## Cd6Te5Se (Cm), +1.5% biaxial strain in the (010) plane
PBEsol results
volume: 33.6 Å³ per atom

## Cs3RbAs4H4 (P1), at 2 GPa
HSE06 results
lowest optical phonon at the zone centre (negative if imaginary): 41.93 cm⁻¹